First-principles data

## NiCoSc4Mg4 [Cmmm, No. 65]
r2SCAN results
Ni–neighbour distance averaged over the 8 closest atoms: 2.722 angstrom

## SnNiCo3Y [P2/m, No. 10]
r2SCAN results
Ni–neighbour distance averaged over the 8 closest atoms: 2.480 angstrom
Co–neighbour distance averaged over the 8 closest atoms: 2.550 angstrom